{"formula": "ScAsS", "sg": "P4/nmm", "case": "(100) surface, 10.9 Å film", "xc": "HISS", "calculated E_gap [eV]": 1.1}